Sr7W4O19 [C2/m, no. 12], (401) facet by r²SCAN -> surface energy 0.73 J/m2
ScAgAl5 [P4/mmm, no. 123], (113) facet by r²SCAN -> surface energy 1.07 J/m2
V3Zn3N [Fd-3m, no. 227], (211) facet by r²SCAN -> surface energy 2.03 J/m2
Fe11Os5 [P4/mmm, no. 123], (110) facet by r²SCAN -> surface energy 2.79 J/m2
Pb5Bi3 [Amm2, no. 38], (111) facet by r2SCAN+rVV10 -> surface energy 0.41 J/m2
PdBi [Cmc21], (110) surface by r²SCAN -> surface energy 0.59 J/m2
TiNbB2 [Amm2, no. 38], (111) facet by r2SCAN+rVV10 -> surface energy 3.33 J/m2
CeRh3B [Pm-3m], (110) surface by r2SCAN+rVV10 -> surface energy 2.23 J/m2